Simulation summary

Crystal  Space group  System  Theory  Result  experiment
ordered Rb₁.₅K₀.₅NaP  P3m1  -  HSE06 hybrid DFT  computed least direct gap 0.93 eV  -
Fe₃Cl₈  P3̄  -  r2SCAN+U+rVV10  computed least direct gap 2.47 eV  -
CsSnI3  C2/m  -  HSE06 hybrid DFT  computed least direct gap 3.07 eV  -
Cs₂NbOBr₅  I4mm  -  r2SCANh  computed least direct gap 2.43 eV; density 4.09 g/cm³; energy above competing phases -11 meV/atom  -
Y3Mn2As2F7  Imm2  -  r2SCAN+U  computed least direct gap 1.47 eV  -
Tl2MgCl4  Pbam  -  HSE06 hybrid DFT  computed least direct gap 3.77 eV  -
VP₂O₇  Cc  -  r2SCAN+U  computed least direct gap 0.95 eV  -
Bi₂O₂(SeO₃)  Cmc2₁  -  HSE06 hybrid DFT  computed least direct gap 3.34 eV  -
Hf₅N₄S₄  P2/m  -  HSE06 hybrid DFT  computed least direct gap 1.46 eV; density 8.47 g/cm³; energy above competing phases 57 meV/atom  -
Na2ZrO3  C2/m  -  r2SCAN+rVV10  computed least direct gap 5.04 eV  -
Cs2CeF6  P-3m1  -  DFT (PBE)  computed least direct gap 3.13 eV  -
Rb3RuO4  I-42m  -  r2SCAN meta-GGA  computed least direct gap 0.96 eV  -
CaBiO₂Cl  I4mm  -  HSE06+D3  computed least direct gap 3.72 eV; computed band gap with spin-orbit coupling 3.22 eV; density 5.97 g/cm³; energy above competing phases 18 meV/atom  -
Lu3Hf3TaO13  R3  -  r2SCANh  computed least direct gap 5.22 eV; computed band gap with spin-orbit coupling 5.08 eV; density 10.36 g/cm³; energy above competing phases -1 meV/atom  -
CsNbCl₆  P6₃mc  -  HSE06 hybrid DFT  computed least direct gap 3.37 eV  -
Li₂HfS₃  Immm  -  HSE06 hybrid DFT  computed least direct gap 2.04 eV  -
Na3AuO2  Ibam  -  HSE06+D3  computed least direct gap 2.60 eV; density 6.01 g/cm³; energy above competing phases -21 meV/atom  -
Sc₂O₃  C2/c  nonmagnetic calculation  DFT (PBE)  computed least direct gap 3.90 eV  Sc2O3 (bixbyite, Ia-3): band gap = 6.3 eV
LiSrAs  P6₃/mmc  -  HSE06 hybrid DFT  computed least direct gap 1.95 eV  -
Ba2EuNiTa2O9  P3m1  -  r2SCAN+U  computed least direct gap 0.52 eV  -
BaMgSi₂O₆  I4/m  -  HSE06 hybrid DFT  computed least direct gap 5.62 eV  -
NaLuCdTe₃  R3m  -  HSE06 hybrid DFT  computed least direct gap 2.28 eV; density 5.90 g/cm³; energy above competing phases 31 meV/atom  -
K4Sb2Br3Cl9  P1  -  HSEsol  computed least direct gap 0.99 eV; computed band gap with spin-orbit coupling 0.96 eV; density 2.91 g/cm³; energy above competing phases 12 meV/atom  -
Th(SO4)F2  P4/n  -  HSE06 hybrid DFT  computed least direct gap 7.30 eV  -